crystal  functional  remark  result  measured
amorphous Tb0.6Hf0.4O1.7 on GaN  r2SCAN with hybrid band edges  a learned potential made the glass; 4f levels left out  VBO (hole barrier) 1.23 eV  -
a-Tm0.9Ta0.1O1.6 deposited on GaN  r2SCAN with hybrid band edges  a learned potential made the glass; 4f levels left out  VBO (hole barrier) 1.161 eV  -
crystalline Ir3Ru/a-ZrO2 gate stack  r2SCAN with HSE06 band edges  a learned potential made the glass; doubtful  Φ_Bp 3.147 eV  -
a-La0.8Ga0.2O1.5 deposited on 4H-SiC  r2SCAN with hybrid band edges  a learned potential made the glass  VBO (hole barrier) 1.875 eV  -
Ni3Pb on amorphous SiO2  r2SCAN with HSE06 band edges  a learned potential made the glass; doubtful  Φ_Bp 5.112 eV  -
MoOs on amorphous ZrO2  r2SCAN with HSE06 band edges  a learned potential made the glass; doubtful  Φ_Bp 3.747 eV  -
a-Sc0.6Ge0.4O1.24N0.31 deposited on 4H-SiC  r2SCAN with hybrid band edges  a learned potential made the glass  VBO (hole barrier) 1.425 eV  -
RuSr on amorphous SiO2  r2SCAN with HSE06 band edges  a learned potential made the glass; doubtful  Φ_Bp 6.239 eV  -
a-Tm0.7Al0.3O0.91N0.39 deposited on GaN  r2SCAN with hybrid band edges  a learned potential made the glass; 4f levels left out  VBO (hole barrier) -0.164 eV  -
a-SiO2 deposited on 4H-SiC(000-1)  r2SCAN with dielectric-dependent hybrid r2SCAN band edges  a learned potential made the glass; this method missed its lab check  VBO (hole barrier) 3.93 eV; barrier from the valence band of 4H-SiC to the conduction band of SiO2 5.74 eV  the interface of SiO2 with SiC (4H): valence band offset 2.9 eV (SiC's edge is the higher, (0001) face, internal photoemission)
Co3Cr/a-HfO2 gate stack  r2SCAN with HSE06 band edges  a learned potential made the glass; doubtful  Φ_Bp 3.573 eV  -
crystalline Ta3V/a-Al2O3 gate stack, with 7 interfacial O atoms per nm²  r2SCAN with HSE06 band edges  a learned potential made the glass; doubtful  Φ_Bp 3.922 eV  -
WN(10-10) [P-6m2] contact to Bi12SiO20(110) [I23]  r2SCAN+rVV10 with HSE06 band edges  this method failed a lab check: a barrier's change between two metals on one substrate  Φ_Bp 1.33 eV  -
a-Ge3N4 deposited on Ge(100)  r2SCAN with dielectric-dependent hybrid r2SCAN band edges  doubtful; this method missed its lab check  VBO (hole barrier) 2.05 eV  -
amorphous GeO2 on Ge(001)  r2SCAN with HSE06 band edges  a learned potential made the glass; this method missed its lab check  VBO (hole barrier) 3.08 eV; barrier from the valence band of Ge to the conduction band of GeO2 1.71 eV  the interface of Ge with GeO2: valence band offset 3.8 eV (Ge's edge is the higher)
crystalline Cr3W on amorphous Al2O3 with 7 O/nm² between them  r2SCAN with HSE06 band edges  a learned potential made the glass; doubtful  Φ_Bp 3.513 eV  -